Calculated properties

* amorphous InGaZnO$_4$, O atom (bonded to 2 In and 1 Zn; 2.97 Å from the defect) at an O vacancy (charge 0; the missing O was bonded to 1 Ga and 3 Zn; nearest metals Zn at 1.7 Å, Zn at 1.8 Å, Ga at 1.8 Å, Zn at 2.6 Å and In at 3.4 Å): DFT (r2SCAN) (remark: such values missed their lab check; a learned potential made the glass) quadrupole coupling C_Q of ¹⁷O 5.62 MHz, field-gradient asymmetry η 0.41